Ti12Mo2FeNi (space group Cmmm) by EAM (force field) -> bulk modulus K 125 GPa
CdZn2HgSe4 (space group I-4) by HSE06 -> electron effective mass m* 0.10 m0
Ir2Ni (space group I4/mmm) by PBEsol -> mean density of states in a window of roughly ±0.2 eV centred on EF 1.276 states/eV per atom, average electron speed at the Fermi level 4.028 10⁵ m/s
CaFeO2Cl (100) surface (space group C2/m), d_slab = 9.4 Å by HSE03 (remark: not the ground state) -> magnetization M 0.8 μ_B/atom
MoVS3Se (space group Pmm2) by r2SCAN+D3(BJ) -> a 3.200 angstrom, b lattice parameter 12.20 angstrom, lattice parameter c 5.557 angstrom
gamma′-Ni3Al, Pb_Ni, 8.33% Pb substitution by PBEsol+DMFT -> maximum long-time d-shell magnetic moment in the paramagnetic phase 0.092 μ_B, instantaneous d-shell moment (maximum over sites) 1.004 μ_B
InGa4AlN6 (space group R3), neutral Al_Ga (site 2 of 2), 24-atom supercell by HSE06 -> calculated maximum gap around the Fermi energy 3.100 eV, calculated HOMO-LUMO gap 3.100 eV
SnSi3 (space group P-4m2) by PBEsol -> calculated HOMO-LUMO gap 0.000 eV